DFT results

r²SCAN run on MgPt2Ga2 [Pmmn] finished: density of states within about 0.4 eV of the Fermi level = 0.324 states/eV per atom
PBEsol run on Al4In2N3P3 [Cm], Se_P (next to 2 Al and 2 In), doped with 16.7% selenium finished: density of states within about 0.4 eV of the Fermi level = 0.154 states/eV per atom
vdW-DF2 run on Rb2TaF2Br4 [C2/m], (110) surface, 17.8 Å film (remark: doubtful: it includes the strain energy of another functional's geometry) finished: surface energy = 0.2 J/m²
MACE-MPA-0 (machine-learned potential) run on LiNa3O4Pt [Cm] finished: formation energy = -1.4 eV per atom